First-principles data

monoclinic Ba10Co7Ir3O30 (space group #8) by r2SCAN+U -> cell volume per atom 13.5 Å^3/atom
orthorhombic La2NiS (space group #63) by DFT-r2SCAN -> C44 26.0 GPa, C55 54.7 GPa, C66 10.2 GPa